* Ga4 Si1 Sr2 Zn3 (P-4m2): AM05 DOS near EF (about ±0.2 eV) 0.292 states/eV per atom